First-principles data

Q: What does hybrid DFT (HSE06) give for Fe on Ga's site with added H near the interface of amorphous Al2O3 on amorphous InGaZnO4 (2.3 Å into the amorphous InGaZnO4 from interface 1) (remark: one site in one model; not checked against measurements)?
A: The E_bind of H (isolated-atom reference, positive = stable against loss of the atom), same charge +2 with and without the atom is 5.46 eV, the E_bind of H (isolated-atom reference, positive = stable against loss of the atom), same charge +1 with and without the atom is 4.82 eV, the E_bind of H (isolated-atom reference, positive = stable against loss of the atom), same charge 0 with and without the atom is 3.03 eV, the binding energy with respect to atomic H (positive = exothermic binding) at EF = EV of amorphous InGaZnO4 is 5.46 eV, the binding energy of H relative to a free H atom (positive if bound), Fermi level at midgap of amorphous InGaZnO4 is 4.74 eV and the Eb(H) at EF = EC of a-InGaZnO4 (vs. free H atom, Eb > 0 means bound) is 3.43 eV.

Q: What does DFT (r2SCAN) give for a near-interface Ga vacancy with added H in an amorphous Al2O3/amorphous InGa3Zn2O8 stack (2.2 Å into the amorphous InGa3Zn2O8 from interface 1) (remark: one site in one model; the defect moves or rebonds away from this site; not checked against measurements)?
A: The E_bind of H (isolated-atom reference, positive = stable against loss of the atom), same charge -2 with and without the atom is 4.71 eV, the binding energy of H relative to a free H atom (positive if bound), Fermi level at midgap of amorphous InGa3Zn2O8 is 4.54 eV and the Eb(H) at EF = EC of a-InGa3Zn2O8 (vs. free H atom, Eb > 0 means bound) is 3.69 eV.

Q: What does HISS give for an N dangling bond (backed by two Si) with added H near the interface of SiO2 on Si3N4 (3.7 Å into the amorphous Si3N4 from interface 2) (remark: one site in one model; the defect moves or rebonds away from this site; a lower structure may be missing; not checked against measurements)?
A: The binding energy with respect to atomic H (positive = exothermic binding) at EF = EV of amorphous Si3N4 is 3.17 eV.

Q: What does DFT (r2SCAN) give for a Si vacancy with added H near the interface of SiO2 on the polar faces of 4H-SiC (3.2 Å into the 4H-SiC from interface 1, the Si face, (0001), of 4H-SiC against SiO2) (remark: one site in one model; the defect moves or rebonds away from this site; a broken-symmetry spin state; not checked against measurements)?
A: The E_bind of H (isolated-atom reference, positive = stable against loss of the atom), same charge 0 with and without the atom is 4.31 eV.